When the C49-TiSi2/AlGaN2(0001) interface is calculated with r2SCAN with HSE06 band edges (remark: this method failed its lab check), the Schottky barrier to the conduction band is 1.33 eV and the Schottky barrier to the valence band is 2.86 eV. We ran r2SCAN+rVV10 with HSE06 band edges on CoAl(110) on BaF2(110) (fluorite structure) and found that its Schottky barrier to the conduction band is 2.88 eV. We ran r2SCAN+rVV10 with HSE06 band edges on HfMo2(100) (Fd-3m) on top of CaGeN2(001) (I-42d) (remark: this method failed a lab check: a barrier's change between two metals on one substrate) and found that its Schottky barrier to the conduction band is 1.63 eV and its Schottky barrier to the valence band is 2.37 eV. We ran r2SCAN+rVV10 with HSE06 band edges on Pbam Y4C5(010) on P21/m V2O5(001) (remark: this method failed a lab check: a barrier's change between two metals on one substrate) and found that its Schottky barrier to the conduction band is 0.27 eV and its Schottky barrier to the valence band is 2.56 eV. We ran r2SCAN with HSE06 band edges on the Tb/GaSb(110) interface (remark: this method failed a lab check: a barrier's change between two contacts on one III–V crystal; this method failed a lab check: a barrier's change between two nitrides or other such compounds on Si or Ge; 4f levels left out) and found that its Schottky barrier to the conduction band is 0.31 eV and its Schottky barrier to the valence band is 0.23 eV. We ran r2SCAN with HSE06 band edges on the La2Sn5/AlSb(001) interface (remark: this method failed its lab check) and found that its Schottky barrier to the conduction band is 0.65 eV and its Schottky barrier to the valence band is 0.92 eV. When the FeB4/InAlP2(001) interface is calculated with r2SCAN with HSE06 band edges (remark: this method failed its lab check), the Schottky barrier to the conduction band is 1.11 eV and the Schottky barrier to the valence band is 1.13 eV. When the LiYF4(112) (scheelite structure)/CuPd(110) interface is calculated with r2SCAN+rVV10 with HSE06 band edges, the Schottky barrier to the conduction band is 4.44 eV. When an a-Ga2Hf2O7/InGaAs2 gate stack is calculated with r2SCAN with hybrid band edges (remark: a learned potential made the glass; this method failed its lab check), the conduction band offset of Ga2Hf2O7 with respect to InGaAs2 is 2.146 eV and the valence band offset of InGaAs2 with respect to Ga2Hf2O7 is 2.93 eV. When Pt6Si5(001) (P2_1/m) on top of CaMg2Sb2(0001) (P-3m1) is calculated with r2SCAN+rVV10 with HSE06 band edges (remark: this method failed a lab check: a barrier's change between two metals on one substrate), the Schottky barrier to the conduction band is 0.45 eV and the Schottky barrier to the valence band is 0.73 eV. When an a-Nb0.7Zr0.3O2.01N0.22/GaN gate stack is calculated with r2SCAN with hybrid band edges (remark: a learned potential made the glass; this method failed a lab check: barrier for electrons), the conduction band offset of Nb0.7Zr0.3O2.01N0.22 with respect to GaN is 0.388 eV. We ran r2SCAN+rVV10 with HSE06 band edges on Cmcm YSi(010) on C2221 BaNb2O6(001) (remark: this method failed a lab check: a barrier's change between two metals on one substrate) and found that its Schottky barrier to the conduction band is 0.38 eV and its Schottky barrier to the valence band is 3.96 eV.